DFT results

- rhombohedral InCr(BO$_3$)$_2$ (space group R$\bar{3}$, #148): r²SCAN energy of formation -2.41 eV per atom